Computed values

According to r²SCAN + spin-orbit coupling, hole-type charge carriers in SrLaAuO₃ (Cmcm, No. 63) has a Seebeck coefficient S at T = 600 K and doping concentration 1e+18 cm⁻³ of 752 uV/K, a Seebeck coefficient S at T = 600 K and doping concentration 1e+19 cm⁻³ of 554 uV/K, a Seebeck coefficient S at T = 600 K and doping concentration 1e+20 cm⁻³ of 356 uV/K and a Seebeck coefficient S at T = 600 K and doping concentration 1e+21 cm⁻³ of 167 uV/K.